DFT results

HSE06 on r2SCAN geometries gives an O atom (neighbours Ga at 1.87 Å (which has 4 O), Zn at 2.12 Å (5 O), In at 2.19 Å (5 O), In at 2.33 Å (5 O); 2.49 Å from the defect) at interstitial H (charge -1; as H on metal; nearest metals In at 1.9 Å, In at 2.0 Å, Ga at 2.7 Å, Ga at 2.8 Å and Zn at 3.0 Å) in amorphous InGaZnO4 (cooled at 3 K/ps) (remark: such values missed their lab check; a learned potential made the glass; usually not the lowest form at this charge; the sign means little, as η is near 1) a quadrupole coupling C_Q of ¹⁷O of 3.34 MHz and a field-gradient asymmetry η of 0.91.